Formula, Space group, Functional, Result
Ba2 Na6 Sr1 Te6, R-3, DFT-PBEsol, calculated band gap 2.35 eV
Al1 Ge1 Nb3 Si2 Zr2(100) surface, P21, DFT-r2SCAN, adsorption energy of whole CH4 in r2SCAN -0.14 eV
ordered Mg0.25Cd0.5Zn0.25Te, I-4, HSE06+D3, calculated band gap 2.27 eV
K2 O3 Sn2, Pmna, DFT-HSE06, calculated band gap 1.51 eV
Au2 Cs1 Ga4 Ru2, I4/mmm, "r²SCAN+rVV10, with faces that a learned potential relaxed and DFT didn't", "formation energy of a 5 nm particle, from slabs that a learned potential relaxed and DFT didn't -0.052 eV per atom"
Al2 S6 Ta1(20-21) surface, P-31m, r²SCAN+D4, work function 6.07 eV
lithium barium hydride, Pm-3m, DFT-r2SCAN, volume 12.8 Å³/atom
NdCoGa, Pnma, DFT-r2SCAN, formation energy -0.39 eV/atom